First-principles data

## Q³ α-cristobalite SiO2(101) surface (4.9 SiOH nm⁻²), band of the symmetric N-H stretch of NH2 bonded to Hf (one mode per cell) at the reacting site after the step O-HfI3* + NH3 → O-HfI2(NH2)* + HI (earlier: HfI4 binds at O-H and loses I as HI), supercell cross-section 1.6 nm²
r²SCAN+rVV10 results
remark: such values missed their lab check in r2SCAN+rVV10; the product may have lower forms
harmonic normal-mode frequency: 3475 cm^-1
ν_anh (Morse estimate): 3318 cm^-1
harmonic vibrational frequency upon H-to-D isotopic substitution: 2513 cm^-1